Computed values

When a (101)-oriented surface of B2 Os1 Sc1 (Pnma) is calculated with r²SCAN, the work function is 3.06 eV.
When the (10-11) surface of LaCo2Ga9 (P6/mmm) (no spin) is calculated with PBEsol, the work function is 3.84 eV.